Calculated properties

r2SCAN meta-GGA gives ThHf2Fe9 (space group R-3m) a calculated density of 10.23 g/cm^3, a ΔE vs. competing phases of 5 meV per atom, a cohesion energy of 5.18 eV/atom and a DOS(EF) of 0.55 per eV per atom. r2SCAN meta-GGA gives SrZn2Sn2 (space group P21/m) a calculated density of 6.23 g/cm^3, a ΔE vs. competing phases of -1 meV per atom, a cohesion energy of 2.65 eV/atom and a DOS(EF) of 0.18 per eV per atom. r2SCAN meta-GGA predicts that Sr2Pb3O8 (space group C2/m) has a calculated density of 7.20 g/cm^3, a ΔE vs. competing phases of -2 meV per atom and a cohesion energy of 4.39 eV/atom. r2SCAN+rVV10 gives tetragonal In5Bi2Te (space group No. 140) a calculated density of 8.16 g/cm^3, a ΔE vs. competing phases of 79 meV per atom, a cohesion energy of 2.64 eV/atom and a DOS(EF) of 0.48 per eV per atom. r2SCAN+U predicts that Ag11V6O26 (space group P-1) has a calculated density of 5.32 g/cm^3 and a ΔE vs. competing phases of 41 meV per atom. optB86b-vdW gives trigonal Ca2In2S5 (space group No. 164) a calculated density of 3.47 g/cm^3 and a ΔE vs. competing phases of 34 meV per atom. r2SCAN+rVV10 gives tetragonal HgPb2Sb2 (space group No. 139) a calculated density of 8.17 g/cm^3, a ΔE vs. competing phases of 127 meV per atom, a cohesion energy of 2.41 eV/atom and a DOS(EF) of 0.12 per eV per atom. r2SCAN meta-GGA predicts that orthorhombic La3ZnSi3 (space group No. 44) has a calculated density of 5.48 g/cm^3, a ΔE vs. competing phases of 17 meV per atom, a cohesion energy of 4.65 eV/atom and a DOS(EF) of 0.43 per eV per atom. r2SCAN+rVV10 gives hexagonal La3AgSnSe7 (space group No. 173) a calculated density of 6.24 g/cm^3, a ΔE vs. competing phases of -18 meV per atom and a cohesion energy of 4.83 eV/atom. In the lab, La3AgSnSe7 (P63) shows a density of 6.29 g/cm³ (hexagonal, single crystal, X-ray density). r2SCAN meta-GGA predicts that cubic Zr3Cu2Zn (space group No. 227) has a calculated density of 7.43 g/cm^3, a ΔE vs. competing phases of 57 meV per atom, a cohesion energy of 4.54 eV/atom and a DOS(EF) of 1.02 per eV per atom. r2SCAN+D4 predicts that Cd3I2 (space group Fddd) has a calculated density of 5.27 g/cm^3 and a ΔE vs. competing phases of 167 meV per atom. r2SCAN+rVV10 predicts that orthorhombic LiBa2Al(CN2)4 (space group No. 19) has a calculated density of 3.29 g/cm^3, a ΔE vs. competing phases of -10 meV per atom and a cohesion energy of 5.79 eV/atom. r2SCAN meta-GGA predicts that monoclinic Ca2(O2)Cl2 (space group No. 12) has a calculated density of 2.54 g/cm^3, a ΔE vs. competing phases of 107 meV per atom and a cohesion energy of 4.43 eV/atom. r2SCAN meta-GGA gives G-phase Ta6Co16Si7 a calculated density of 10.74 g/cm^3, a ΔE vs. competing phases of -30 meV per atom, a cohesion energy of 5.86 eV/atom and a DOS(EF) of 0.70 per eV per atom. r2SCAN meta-GGA gives tetragonal Ca4In2N (space group No. 141) a calculated density of 3.86 g/cm^3, a ΔE vs. competing phases of -36 meV per atom, a cohesion energy of 3.36 eV/atom and a DOS(EF) of 0.27 per eV per atom. Measurements on Ca4In2N (tetragonal) find a density of 3.82 g/cm³ (X-ray density from lattice parameters). r2SCAN meta-GGA predicts that monoclinic Co3Ni7 (space group No. 12) has a calculated density of 9.21 g/cm^3, a ΔE vs. competing phases of 18 meV per atom, a cohesion energy of 4.67 eV/atom and a DOS(EF) of 0.89 per eV per atom.